[LAK on r2SCAN geometries] amorphous InGaZnO4 (cooled at 3 K/ps), O atom (bonded to 1 In, 2 Ga and 1 Zn at 1.87 to 2.24 Å), defect-free, quenched sample 8 (remark: such values missed their lab check; a learned potential made the glass): ¹⁷O NMR quadrupolar coupling parameter C_Q = -1.91 MHz